| Crystal | Symmetry | Theory | Remark | Result |
|---|---|---|---|---|
| CsLaS2 | R-3m | LDA (VWN) | doubtful | hole mass (harmonic mean over directions) 0.780 m_e |
| WHf₃N₆ | Cmc2₁ | r2SCAN | - | theoretical smallest direct gap 2.326 eV |